Crystal	Symmetry	System	Method	Remark	Result
Co<sub>4</sub>Ir<sub>2</sub>NbW	Amm2	-	GGA-PBEsol	-	theoretical density 14.85 g/cc; average nearest-neighbor distance 2.541 angstrom; unit-cell parameter a 4.170 angstrom; b-axis length 5.290 angstrom; unit cell dimension c 9.096 angstrom; mean distance between the niobium site and the 12 closest atoms 2.624 angstrom
manganite (HMnO<sub>2</sub>)	-	-	r²SCAN	not the ground state	theoretical band gap E<sub>g</sub> 0.2 eV
Mg<sub>3</sub>SeTe<sub>2</sub>	P3m1	+1% (0001) biaxial strain	GGA-PBEsol	without LO-TO splitting	highest phonon wavenumber at q = 0 (without LO–TO splitting) 297 cm-1
ScInN2	P4/mmm	-	GGA-PBEsol	-	G<sub>VRH</sub> 120.8 GPa; Hill Young's modulus E<sub>H</sub> 300.1 GPa; elastic constant C<sub>11</sub> 381.7 GPa; elastic constant C<sub>12</sub> 83.45 GPa; elastic constant C<sub>13</sub> 127.1 GPa
GeSi<sub>2</sub>N<sub>4</sub>	Pm	+2.4% biaxial strain in (001), no Poisson relaxation	GFN1-xTB (tight binding)	-	electron effective mass m* 0.80 m_0
Sn<sub>2</sub>CSi	Pmm2	-	GGA-PBE	-	cell volume per atom 21 Å³/atom
B2 NiAl	Pm-3m	-1.6% uniaxial strain along [001]	GGA-PBE	without LO-TO splitting	highest phonon wavenumber at q = 0 (without LO–TO splitting) 292 cm-1
SnPtS4	C2/m	-	PBE+D3(BJ)	-	direction-averaged hole mass m<sub>h</sub> (harmonic mean) 0.865 m_0